Calculated properties

crystal, system, theory, remark, result
pristine Ru(0001), "reaction TiBr4 → TiBr3* + Br* at a full inhibitor layer of (dimethylamino)trimethylsilane (bound by SiMe3(NMe2) → SiC5H14N* + ½ H2; 1.9 per nm²), 1.57 nm² cell", r2SCAN+rVV10, "the inhibitors move aside, over an unknown barrier", reacting Ti-Br distance at the transition state 3.02 Å; reacting Ti-Ru distance at the transition state 3.30 Å; reacting Br-Ru distance at the transition state 2.70 Å
pristine Cu(111), "reaction TiBr4 → TiBr3* + Br* at a full inhibitor layer of butanethiol (bound by BuSH → C4H9S* + ½ H2; 6.1 per nm²), 1.48 nm² cell", r2SCAN+rVV10, "an inhibitor lifts off the surface, over an unknown barrier; includes a rearrangement of the surface; the inhibitors move aside, over an unknown barrier", reacting Ti-Br distance at the transition state 3.12 Å; reacting Br-Cu distance at the transition state 2.88 Å